First-principles data

[DFT-r2SCAN] scandium phosphide/c-BN(110) metal-semiconductor junction: interfacial energy = 2.83 J/m^2